{"compound": "amorphous gallium zinc oxide with an atomic Ga:Zn ratio of 2:1", "system": "Ga atom (with a share of the trapped electrons; neighbours O at 1.85, 1.89 and 1.91 Å; nearest metal Ga at 2.44 Å; 1.5 Å from the defect) at an O vacancy (charge 0; the missing O was bonded to 2 Ga and 1 Zn; nearest metals Ga at 1.2 Å, Ga at 1.5 Å, Zn at 2.7 Å, Ga at 3.5 Å and Zn at 3.6 Å)", "method": "r2SCAN", "remark": "a learned potential made the glass; includes a lasting rearrangement of the glass", "gain of s electrons in the atom's sphere (relative to the same atom without the defect)": 0.10}
{"compound": "amorphous In-Ga-Zn-O (In:Ga:Zn = 3:1:1)", "system": "In atom (with a share of the trapped electrons; neighbours O at 2.16, 2.17 and 2.22 Å; nearest metal In at 3.04 Å; 2.89 Å from the defect) at interstitial H (charge -1; as a hydroxyl; nearest metals Ga at 2.4 Å, Zn at 2.5 Å, In at 2.6 Å, In at 2.8 Å and In at 2.9 Å)", "method": "r2SCAN", "remark": "a learned potential made the glass; it may ionize in a larger cell; metals trap two of the electrons, and in HSE06 such forms are almost never as stable as charge +1; includes a lasting rearrangement of the glass", "gain of s electrons in the atom's sphere (relative to the same atom without the defect)": 0.28}
{"compound": "amorphous indium gallium oxide with an atomic In:Ga ratio of 1:5", "system": "In atom (with a share of the trapped electrons; neighbours O at 2.12, 2.13, 2.13 and 2.51 Å; nearest metal Ga at 2.53 Å; 3.01 Å from the defect) at interstitial H (charge -1; as a hydroxyl; nearest metals Ga at 2.2 Å, Ga at 2.4 Å, In at 2.7 Å, In at 3.0 Å and Ga at 3.2 Å)", "method": "r2SCAN", "remark": "a learned potential made the glass; metals trap two of the electrons, and in HSE06 such forms are almost never as stable as charge +1; includes a lasting rearrangement of the glass", "gain of s electrons in the atom's sphere (relative to the same atom without the defect)": 0.15}
{"compound": "amorphous In-Ga-Zn-O (In:Ga:Zn = 1:2:1)", "system": "Ga atom (with a share of the trapped electrons; neighbours O at 1.91, 1.92 and 1.93 Å; nearest metal Ga at 2.57 Å; 1.44 Å from the defect) at an O vacancy (charge 0; the missing O was bonded to 1 In and 2 Ga; nearest metals Ga at 1.4 Å, Ga at 1.5 Å, In at 3.3 Å, In at 3.4 Å and Ga at 3.5 Å)", "method": "r2SCAN", "remark": "a learned potential made the glass; includes a lasting rearrangement of the glass", "gain of s electrons in the atom's sphere (relative to the same atom without the defect)": 0.12}